At the PBE level, SrAl6ZrO12 in C2 (-2% biaxial strain in the (100) plane) shows a computed band gap of 3.46 eV.